DFT results

According to r²SCAN+D3(BJ), substitutional P on the S site (P_S) in 1T-hafnium disulfide (1 out of 18) has a substitution energy E_sub of 3.1 eV.
At the GGA-PBEsol level, Ga substituting for Sn (site 2 of 3) in HfSn3O8 (Pmmm) (1 in 6) shows a substitution energy E_sub of 1.8 eV.
At the MACE-MPA-0 (machine-learned potential) level, substitutional Zn on the Al site (Zn_Al) (site 2 of 4) in AgAl (Pm, #6) (1 out of 16) shows a substitution energy E_sub of 0.1 eV.
According to WC, substitutional Si on the N site (Si_N) in boron nitride (Cmc2₁, #36) (+1% biaxial strain in the (112̄0) plane, 1/16 doping) (remark: doubtful: it includes the strain energy of another functional's geometry) has a substitution energy E_sub of 11.1 eV.
At the PBE+D3(BJ) level, substitutional Sb on the Ti site (Sb_Ti) in TiPtSe₄ (P3̄m1, #164) (1 out of 4) shows a substitution energy E_sub of 2.7 eV.
At the GGA-PBE level, substitutional O on the N site (O_N) (site 2 of 2) in β-silicon nitride (1 out of 16) shows a substitution energy E_sub of 1.0 eV.
At the optB88-vdW level, substitutional C on the Ge site (C_Ge) in SiGe (R3̄m, #166) (1 out of 14) (remark: doubtful: it includes the strain energy of another functional's geometry) shows a substitution energy E_sub of 1.4 eV.
At the MACE-MPA-0 (machine-learned potential) level, substitutional Au on the Cu site (Au_Cu) (site 3 of 3) in η2-AlCu (1 out of 15) shows a substitution energy E_sub of -0.1 eV.
According to r2SCAN meta-GGA, substitutional O on the N site (O_N) in rock-salt zirconium nitride (Fm3̄m, #225) (1 out of 16) has a substitution energy E_sub of -1.5 eV.
According to GGA-PBEsol, substitutional S on the C site (S_C) (next to 6 Ta) in Ta₂TiC₃ (P3̄m1, #164) (1 out of 12) has a substitution energy E_sub of 1.6 eV.
At the MACE-MPA-0 (machine-learned potential) level, substitutional Li on the Zn site (Li_Zn) in Zn₂GaAl₃O₈ (R3̄m, #166) (1 out of 4) shows a substitution energy E_sub of 0.3 eV.
According to PBEsol+D3(BJ), substitutional Cl on the Te site (Cl_Te) (site 3 of 3) in Bi₂TeSe (P3m1, #156) (1 out of 9) (remark: doubtful: it includes the strain energy of another functional's geometry) has a substitution energy E_sub of -0.5 eV.
At the rVV10 level, substitutional Al on the Ge site (Al_Ge) (site 2 of 2) in ScGe₂SbTe₅ (P3m1, #156) (1 out of 8) shows a substitution energy E_sub of 0.0 eV.
At the r²SCAN+D3(BJ) level, substitutional S on the N site (S_N) (site 1 of 5) in YSc₃AlN₅ (R3m, #160) (1 out of 15) (remark: doubtful) shows a substitution energy E_sub of 1.2 eV.
According to PBE+D4, S substituting for Br in Al2Se2ClBr (Pmm2) (under -1.2% of biaxial strain in the (001) plane (on the ordered crystal's own axes), 1 in 4) (remark: doubtful: it includes the strain energy of another functional's geometry) has a substitution energy E_sub of 1.3 eV.
At the r2SCAN meta-GGA level, substitutional B on the C site (B_C) (next to 2 Hf and 4 Ta) in HfTaC₂ (P4/mmm, #123) (1 out of 16) shows a substitution energy E_sub of 0.3 eV.
At the r2SCAN meta-GGA level, substitutional Hg on the Ag site (Hg_Ag) in AgTa₂Sb₃ (P4̄m2, #115) (1 out of 4) (remark: doubtful: it includes the strain energy of another functional's geometry) shows a substitution energy E_sub of 0.1 eV.
According to PBE+D3(BJ), F substituting for O in α-SnO (P4/nmm) (1 in 16) has a substitution energy E_sub of -0.1 eV.
At the r2SCAN meta-GGA level, substitutional Sb on the Sn site (Sb_Sn) (3-fold site) in Ge₂Si₃C₃Sn₂ (P3m1, #156) (1 out of 6) shows a substitution energy E_sub of 1.6 eV.
At the GGA-PBE level, substitutional Zn on the Al site (Zn_Al) in Nb₆AlSiC₄ (P6̄m2, #187) (1 out of 4) shows a substitution energy E_sub of 0.4 eV.
According to GGA-PBE, substitutional Zn on the Al site (Zn_Al) in MgScAlO₄ (R3m, #160) (1 out of 4) has a substitution energy E_sub of 5.5 eV.
According to r2SCAN meta-GGA, substitutional Br on the Te site (Br_Te) (site 1 of 2) in Zr₂SSeTe₂ (P3m1, #156) (1 out of 8) (remark: doubtful: it includes the strain energy of another functional's geometry) has a substitution energy E_sub of -1.1 eV.
At the PET-OMat-S (machine-learned potential) level, substitutional Zr on the Na site (Zr_Na) in NaTh₃ (Pm3̄m, #221) (1 out of 8) shows a substitution energy E_sub of -1.4 eV.
According to MACE-MPA-0 (machine-learned potential), substitutional Fe on the Ga site (Fe_Ga) (site 1 of 2) in InGa₂Al₃N₆ (P3m1, #156) (1 out of 6) has a substitution energy E_sub of 2.1 eV.